Simulation summary

| Formula | Symmetry | Case | Theory | Remark | Result | experiment |
|---|---|---|---|---|---|---|
| AgAsF$_4$ | Cmmm | - | PBE | doubtful: it includes the strain energy of another functional's geometry | formation energy -1.61 eV/atom | - |
| NaLiC2 | Imm2 | +3% biaxial strain in the (010) plane | PW91 | - | theoretical band gap 3.46 eV | - |
| Ge$_2$Si | Pmn2$_1$ | - | MACE-MPA-0 (machine-learned potential) | - | volume 22.2 Å³/atom | - |
| ZnSiO$_3$ | C2/m | ε_[010] = +3%, uniaxial | PBE | - | energy relative to the unstrained cell 6.855 meV/atom; uniaxial stress, positive in tension 7.474 GPa | - |
| Sr8Sb4OH2 | I4/mmm | - | MACE-MPA-0 (machine-learned potential) | - | volume 29.0 Å³/atom | - |
| Y$_3$TaO$_7$ | Cmme | - | PBEsol | - | formation energy -3.29 eV/atom | - |
| La$_3$Ga$_5$VO$_{14}$ | P321 | - | PBE+U | - | formation energy -2.87 eV/atom | - |
| SiO2 | P3121 | - | PBEsol | - | static dielectric constant 4.7 | static permittivity = 4.52 (quartz) |